First-principles data

HSE06 run on diamond cubic elemental silicon [Fd-3m], B(Si)–V(Si) complex, lowest formation energy configuration for each q (remark: it may have changed its form; a charge isn't stable at this strain) finished: ε(+1/0) − E_VBM at -2% (001) biaxial strain, lowest-energy orientation = -0.021 eV